Computed values

formula & case & theory & remark & ¹⁷O C$_{Q}$ [MHz] \\
\hline
baddeleyite-type hafnium oxide & $\mathrm{F_{O}}$-$\mathrm{C_{O}}$ associate, charge +2, spin 1/2, on the O site with 3 Hf at a mean 2.08 Å and the O site with 3 Hf at a mean 2.08 Å, about C1 symmetry, nucleus: O with 3 Hf at 2.05 to 2.13 Å, 2.77 Å from the atom with the most spin & r2SCAN on HSE06 geometries & the sign means little, as η is near 1 & 0.58 \\